Calculated properties

Q: What does HSEsol give for IrCsF6 [R-3m, #166] (+1.5% axial strain in the [0001] direction)?
A: The maximum atom-resolved spin moment is 1.383 μ_B.

Task: estimate the PBEsol result for Ag8Ni [I4/mmm, #139] (+4.5% shear deformation between [001] and [100]).
Answer: calculated bandgap 0.00 eV

Task: estimate the r2SCAN result for InRh2Mn [P4/mmm, #123] (under biaxial strain of +2% in the (001) plane, other dimensions fixed).
Answer: lowest optical-branch frequency at the BZ center (negative for an imaginary mode) 128.0 cm⁻¹

Task: estimate the PBEsol+SOC result for Ir2FeIn [Fm-3m, #225] (using the MgFeIr2 cell parameters).
Answer: D(E) averaged from about 0.2 eV below to about 0.2 eV above E_F 0.843 states/eV per atom, maximum atom-resolved spin moment 3.017 μ_B and max. abs. orbital moment on a single atom 0.064 μ_B

Q: What does r2SCAN+SOC give for IrBa2O6 [Fm-3m, #225]?
A: The D(E) averaged from about 0.2 eV below to about 0.2 eV above E_F is 0.609 states/eV per atom.

Q: What does r2SCAN give for In5PdY3 [P-62m, #189] (-0.75% axial strain in the [1-100] direction)?
A: The avg. transverse strain ε_T is 0.214 %.

Task: estimate the CHGNet 0.3.0 (machine-learned potential) result for In2Ni3Pd2 [C2/m, #12].
Answer: volume 14.9 A^3/atom

Q: What does PBEsol give for InAu6O8 [Fm-3m, #225]?
A: The D(E) averaged from about 0.4 eV below to about 0.4 eV above E_F is 0.428 states/eV per atom.

Q: What does LAK give for ZnRh2Hf2 [Immm, #71] (remark: doubtful: it includes the strain energy of another functional's geometry)?
A: The enthalpy of formation is -0.67 eV/atom.

Task: estimate the PBEsol result for SnGe3O8 [C2/m] (+1% uniaxial strain along [100]).
Answer: electron effective mass 0.21 m_0

Q: What does MACE-MPA-0 (machine-learned potential) give for NiPt2Rh3 [C2/m, #12]?
A: The volume is 14.2 A^3/atom.

Q: What does PBEsol give for LaGa2 [P6/mmm] (on the lattice of CaGa2)?
A: The D(E) averaged from about 0.2 eV below to about 0.2 eV above E_F is 0.713 states/eV per atom and the ⟨v_F⟩ is 4.074 10⁵ m/s.

Measurements on Ne (Fm-3m) find a = 4.43 Å (fcc). Measurements on Ne (solid, Fm-3m) find a density of 1520 kg/m³ (5 K).
Q: What does HSE06+D3 give for Ne [Fm-3m] (remark: doubtful: two programs disagree under rVV10)?
A: The a-axis length is 4.207 Å, the density is 1.801 g/cm^3 and the mean nearest-neighbor separation is 2.975 Å.

Q: What does r2SCAN give for Ag2MgGeSe4 [Ama2, #40]?
A: The volume is 26.0 A^3/atom.

Task: estimate the PBEsol result for Na2GeBr3Cl2I [Cm, #8] (remark: doubtful).
Answer: m_h* (harmonic average over directions) 1.637 m_0

Q: What does r2SCAN+D3(BJ) give for C6H2B2F2Se4 [P-1] (remark: doubtful)?
A: The m_h* (harmonic average over directions) is 1.808 m_0.